compound  space group  case  theory  remark  surface energy [J/m²]
orthorhombic Ge1 Ni2 P1 Sr2(031) slab  Aem2  no spin  r²SCAN  -  0.9
monoclinic As1 Be1 P1 Sn1(100) slab  Cc  -  r²SCAN  may be polar  0.9
orthorhombic Co1 Ni3 Te8(011) slab  Pmma  no spin  r²SCAN  -  0.4
hexagonal As2 C2 Zr3(0001) slab  P63/mmc  -  r²SCAN  -  0.2
orthorhombic Ca1 Co1 Si2(150) slab  Cmcm  no spin  r²SCAN  -  1.1
orthorhombic Al9 Ir3 La2(310) slab  Cmcm  -  r²SCAN  -  1.5
cubic Pd4 Sb12 Tl1(310) slab  Im-3  -  r²SCAN  perhaps lowered by a distortion  0.5
hexagonal Er3 Ni1 Rh1 Si4(0001) slab  P-6  no spin  r2SCAN+rVV10  -  2.0
cubic Al7 Co8 Zn1(111) slab  Pm-3m  -  r²SCAN  -  2.6
cubic Fe1 Hf1 Sn1(331) slab  F-43m  -  r²SCAN  -  1.7
orthorhombic Co1 Fe1 Zr1(112) slab  Imma  -  r²SCAN  -  2.4
rhombohedral Ga1 Ge1 Na1 O4(11-20) slab  R3  -  r²SCAN  -  1.0